Simulation summary

PBEsol predicts that monoclinic NiPdPtCr in P2/m, #10 (-0.8% (010) biaxial strain) has a maximum first-shell bond length around platinum of 2.709 Å and an out-of-plane strain normal to (010) of 0.721 %.
HSE06 predicts that orthorhombic PtNa2S2 in Immm, #71 (under uniaxial strain of -0.8% in the [010] direction) has a maximum first-shell bond length around platinum of 2.347 Å and a mean lateral strain ε_lat of 0.133 %.